Computed values

When Zn3SSeTe (P3m1) is calculated with PET-OMat-S (machine-learned potential), the volume is 24 Å^3/atom. We ran PBE on Ba<sub>3</sub>ZrSn<sub>2</sub>O<sub>9</sub> (P-3m1) (remark: doubtful) and found that its orientationally averaged effective hole mass (harmonic average) is 1.097 m_e. When cubic double perovskite Ba<sub>2</sub>BiSbO<sub>6</sub> (+2% uniaxial strain along [111], other dimensions held) is calculated with PBE, the orientationally averaged effective hole mass (harmonic average) is 0.716 m_e, the energy relative to the unstrained structure is 3.129 meV per atom and the σ (uniaxial, tension positive) is 3.242 GPa. When AlBN2 (P3m1) (+3% biaxial strain in the (0001) plane) is calculated with PBEsol, the computed band-gap energy is 3.8 eV. We ran PBEsol on CuFeTa<sub>2</sub>O<sub>7</sub> (C2) (on the lattice of CuFeV2O7) and found that its magnetic moment is 0.4 μB/atom. We ran PBE on HfFe<sub>6</sub>Ge<sub>6</sub> (P6/mmm) and found that its formation energy from the elements is -0.2 eV per atom. We ran PBEsol on Si<sub>2</sub>GeSn (P3m1) (-0.75% uniaxial strain along [1-100]) and found that its length of lattice vector a is 4.025 Å, its length of lattice vector c is 6.750 Å, its density is 4.316 g/cm3, its avg. NN distance r<sub>NN</sub> is 2.446 Å, its shortest Si–neighbor distance in the first coordination shell is 2.400 Å and its largest Si–ligand distance in the first coordination shell is 2.597 Å. We ran PBEsol on La<sub>2</sub>TiFeO<sub>6</sub> (P4/mmm) and found that its N(E<sub>F</sub>) is 0.451 states/eV per atom and its spin polarization near the Fermi level is -64.87 %. We ran MACE-MPA-0 (machine-learned potential) on Co2CuAl2 (P3m1) and found that its elastic stiffness c44 is 41.73 GPa, its ν<sub>VRH</sub> is 0.328, its longitudinal sound speed in the polycrystalline material is 5.690 km/s, its polycrystalline shear wave velocity is 2.876 km/s and its θ<sub>D</sub>^el is 404.5 K. We ran LDA on Pb<sub>2</sub>SrIrO<sub>6</sub> (Fm-3m) and found that its DOS near E<sub>F</sub> (about ±0.2 eV) is 0.570 states/eV per atom. We ran RPBE on elpasolite Cs<sub>2</sub>LiLaCl<sub>6</sub> and found that its formation energy from the elements is -2.3 eV per atom. We ran HSE06@PBE on LiAlF<sub>4</sub> (P-43m) and found that its computed band-gap energy is 9.4 eV. We ran PBE on Ti<sub>4</sub>VCN<sub>4</sub> (R3m) and found that its length of lattice vector a is 3.000 Å, its length of lattice vector c is 36.67 Å, its density is 5.411 g/cm3, its avg. NN distance r<sub>NN</sub> is 2.111 Å, its shortest N–neighbor distance in the first coordination shell is 2.089 Å and its largest N–ligand distance in the first coordination shell is 2.148 Å. When Mg2HgZnTe4 (Cm) is calculated with PBEsol, the lowest zone-centre optic mode frequency (negative when imaginary) is 25.03 cm-1. We ran PBEsol on Zr3Si (P42/n) and found that its volume is 20 Å^3/atom. When Sc<sub>3</sub>InAl<sub>2</sub>N<sub>6</sub> (P3m1) (at 2 GPa) is calculated with PBEsol, the volumetric strain is -0.895 %. When Ge3N4 (P31c) (+2% biaxial strain in the (10-10) plane, other dimensions held) is calculated with PBEsol, the avg. NN distance r<sub>NN</sub> is 1.856 Å, the shortest N–neighbor distance in the first coordination shell is 1.850 Å and the largest N–ligand distance in the first coordination shell is 1.878 Å. We ran revPBE on LaCuSbCl (R3m) and found that its formation energy from the elements is -0.6 eV per atom. When SnGe<sub>3</sub> (P-3m1) (-0.8% biaxial strain in the (0001) plane) is calculated with PET-OMat-S (machine-learned potential), the lowest zone-centre optic mode frequency (negative when imaginary) is 34.63 cm-1. When HfPt<sub>3</sub>S<sub>7</sub>Se (P3m1) (at 4.5 GPa) is calculated with LDA, the DOS near E<sub>F</sub> (about ±0.4 eV) is 0.150 states/eV per atom. When TaNbN<sub>2</sub> (C2) is calculated with LDA, the DOS near E<sub>F</sub> (about ±0.4 eV) is 0.097 states/eV per atom. We ran PBE+D3(BJ) on TaPt3S2Se6 (Pm) (remark: doubtful) and found that its DOS near E<sub>F</sub> (about ±0.4 eV) is 0.256 states/eV per atom. We ran PBE0 on VFeBi (F-43m) and found that its computed band-gap energy is 2.2 eV. We ran LDA on MgZnO<sub>2</sub> (P4/mmm) (+2% uniaxial strain along [100]) and found that its energy relative to the unstrained structure is 2.911 meV per atom and its σ (uniaxial, tension positive) is 5.201 GPa.